GGA-PBE gives LuLa3 (space group No. 221) a density of 7.02 g/cm³, a cohesive energy of 4.21 eV/atom and a states at Fermi level of 1.26 per eV per atom.

Experiment gives MnO (Fm-3m) a density of 5.39 g/cm³ (single crystal, 298 K). r²SCAN+U predicts that B1 MnO has a density of 5.38 g/cm³ and an energy above competing phases of -104 meV/atom.